Simulation summary

Ba$_2$Sn$_3$O$_8$ in C2/m
functional: HSE
ΔH$_f$: -2.11 eV atom⁻¹

Mg5Ti3 in I4/mmm
functional: vdW-DF2
ΔH$_f$: 0.16 eV atom⁻¹